## Zn2SeTe (space group P3m1), substitutional bismuth on the tellurium site (site 4 of 4), 1 out of 12
r2SCAN+D3(BJ)-ATM results
remark: doubtful: it includes the strain energy of another functional's geometry
substitution energy: 2.1 eV

## In4AlPSb4 (space group Cm), substitutional cadmium on the indium site (site 2 of 4), 1 out of 12
HSE06 results
remark: doubtful
substitution energy: 0.7 eV

## SnSi5Ge6 (space group P2), substitutional arsenic on the germanium site (next to 3 Si and 1 Sn), 1 out of 12
SCAN results
remark: doubtful: it includes the strain energy of another functional's geometry
substitution energy: 0.5 eV

## D019 WIr3, substitutional cobalt on the iridium site, 1 out of 18
PBEsol results
substitution energy: 0.4 eV